Calculated properties

HSE06 predicts that Ag4Cd2SiGeS4Se4 (Amm2) has an energy of mixing from Ag2CdSiS2Se2 and Ag2CdGeS2Se2 in the Fmm2 structure of 0.738 meV/atom.